DFT results

[r2SCAN on HSE06 geometries] 3C-SiC, P–H defect pair (P_Si–Hᵢ), 3C polytype, charge +1, spin 1/2, about C3v symmetry, nucleus: P with 1 H at 1.72 Å and 3 C at 1.77 Å, part of the defect and with the most spin (remark: this charge is never the stable one): local spin population from Voronoi analysis = 0.367 electrons